Q: What does PBEsol give for SrCaCd4As4 in C2/m (remark: doubtful: the gap is so narrow that the bands may be inverted)?
A: The mean electron effective mass is 0.03 electron masses.